| compound | symmetry | case | theory | remark | result |
|---|---|---|---|---|---|
| tetragonal CoCaO2 | P4/mmm, tetragonal | uniaxial [100] strain of +2% | DFT-PBEsol | - | V/N 11.3 Å³/atom |
| ZrI2 (zirconium diiodide) | - | 2D slab | DFT (r2SCAN) | - | electron affinity (EA) 3.80 eV |
| orthorhombic NbRuO4 | Cmmm, orthorhombic | (001) in-plane biaxial strain of +2.4% | DFT (LDA) | - | magnetic moment 0.15 μB per atom |
| hexagonal MoWTe4 | P-6m2, hexagonal | - | rVV10 | - | calculated direct band gap 0.831 eV |
| monoclinic CoRb2Se2O6 | C2/m, monoclinic | - | PBE+U | - | V/N 16.6 Å³/atom |
| rhombohedral TaScSr2O6 | R-3, rhombohedral | - | PBE0 | - | calculated direct band gap 5.965 eV |
| orthorhombic NaSbSTe | Pmm2, orthorhombic | pressure: 4 GPa | r2SCAN+D3(BJ)-ATM | doubtful | electronic density of states near the Fermi level (within about 0.4 eV) 0.176 states/eV per atom |
| Ga4Al2P3Sb3 | P-4m2 | -2.4% uniaxial strain along [110] | HSE06@PBE | - | calculated E_gap 0.81 eV |